First-principles data

## Zn5I2O12 (R-3)
DFT-HSE06 results
calculated band gap: 2.6 eV

## tetragonal Ge2 Os2 Th1 (P4/nmm)
DFT-r2SCAN results
calculated band gap: 0.0 eV

## monoclinic H3 I1 N1 Na1 (Cc)
DD-RSH-CAM with spin-orbit coupling results
calculated band gap: 6.5 eV

## monoclinic Al2 Be7 S10 (C2)
GW (G0W0 from r2SCAN) results
calculated band gap: 3.9 eV